Calculated properties

When the recoil ejection of MoO from the surface of monolayer of MoS2, then modified (S replaced by 2 O: 8.6 per nm²) (MoO with its bridging ligands kicked collectively along the outward normal, 3 Mo–S + 3 Mo–O + 1 O–Mo bonds to the surface, Mo depth 3.35 Å below the top atom, cell area 1.40 nm², 0 K) is calculated with r2SCAN, the average Mo-S bond length to the surface before the kick is 2.51 Å, the average Mo-O bond length to the surface before the kick is 2.02 Å, the initial length of the O–Mo bond to the surface is 1.99 Å, the intragroup Mo-O bond length before the kick is 1.89 Å, the pre-recoil total Bader charge of the fragment is 1.11 e and the Bader charge on the kicked Mo atom before the kick is 1.89 e.